{"compound": "Cs2Cu2Cd2Se3S", "space_group": "No. 8", "method": "DFT-HSE06", "remark": "doubtful: the cell and its end members may not have kept one structure", "formation energy referenced to the Cmme phases of CsCuCdSe2 and CsCuCdS2 [meV/atom]": 1.385}